formula & symmetry & system & theory & remark & EB of the lowest-lying direct exciton [eV] & first bright exciton energy EX [eV] & n(589 nm) with excitonic effects \\
\hline
Cs2ScAgCl6 & Fm-3m & - & HSE06+BSE & - & 1.300 & 3.913 & 1.897 \\
C2H12In2N2 & P21/c & - & HSE06+BSE & - & 0.985 & 4.291 & 1.875 \\
LaAsO4 & I41/a & in the LaSbO4 lattice & HSE06+BSE & doubtful & 0.794 & 5.207 & 1.948 \\
LaLu2TaO7 & Cmcm & - & HSE06+BSE & doubtful & 0.823 & 4.625 & 2.092 \\